First-principles data

compound  symmetry  method  E$_{f}$ [eV per atom]
Ba$_{3}$Nb$_{2}$Tc$_{2}$O$_{12}$  Amm2, No. 38  r2SCAN  -2.72
MgCrO$_{2}$  I4/mcm, No. 140  r²SCAN+U  -2.31